Calculated properties

With TASK, we obtain for ScGaAl₂N₄ in Cmmm, no. 65 a calculated Eg (direct) of 3.195 eV.